YB6 (yttrium hexaboride) in Pm-3m, tungsten at the yttrium position, substitution level 1/4 / rev-vdW-DF2 (remark: doubtful: it includes the strain energy of another functional's geometry) / energy of substitution: 5.89 eV
Y5Zr3N8 in R-3m, tantalum at the zirconium position, substitution level 1/6 / r2SCAN+D3(BJ)+SOC (remark: doubtful: it includes the strain energy of another functional's geometry) / energy of substitution: 1.89 eV